First-principles data

Within DFT-r2SCAN, orthorhombic Cd3S2Se (No. 44) is found to have a formation energy of -0.80 eV/atom.

Within SevenNet-l3i5 (machine-learned potential), Rb2O (P63/mmc) is found to have a formation energy of -0.93 eV/atom. Measurements on Rb2O (Fm-3m) find a formation enthalpy of -78.9 kcal/mol (marked doubtful in source).

Within DFT-HSE06, orthorhombic SrEuAu2P2 (No. 44) (remark: doubtful: it includes the strain energy of another functional's geometry) is found to have a formation energy of -0.97 eV/atom.

Within r2SCAN+rVV10+SOC, orthorhombic LiTlI2 (No. 63) is found to have a formation energy of -1.17 eV/atom.

tetragonal CaAuCuSi2 (No. 119) was studied in SOGGA11, where its formation energy equals -0.48 eV/atom.

Within optPBE-vdW, tetragonal MgAl2Te4 (No. 125) is found to have a formation energy of -0.47 eV/atom.

Within rVV10, Ga4Si3GeTe4 (Cm) is found to have a formation energy of -0.19 eV/atom.

Within rVV10, trigonal Ga3AlN2Sb2 (No. 156) (remark: doubtful: it includes the strain energy of another functional's geometry) is found to have a formation energy of -0.30 eV/atom.

monoclinic Ba2CdAl2O6 (No. 12) was studied in PBEsol+D3(BJ), where its formation energy equals -2.47 eV/atom.

Within PET-OMat-S+D3(BJ) (machine-learned potential), MgZn4S3Te2 (Imm2) is found to have a formation energy of -0.72 eV/atom.

Within DFT-r2SCAN, triclinic TiGe3N4O2 (No. 1) is found to have a formation energy of -0.98 eV/atom.

Within DFT-HSE06, cubic NiGaAl (No. 216) is found to have a formation energy of -0.43 eV/atom.

Within SevenNet-0 (machine-learned potential), InPO4 (I-4) is found to have a formation energy of -2.00 eV/atom.

tetragonal FeCoSn4 (No. 97) was studied in DFT-PBEsol, where its formation energy equals -0.08 eV/atom.

Within DFT-r2SCAN, CsK2Br3 (Immm) is found to have a formation energy of -2.07 eV/atom.

Within PET-OMat-S (machine-learned potential), tetragonal Ti3RhPt2 (No. 123) is found to have a formation energy of -0.84 eV/atom.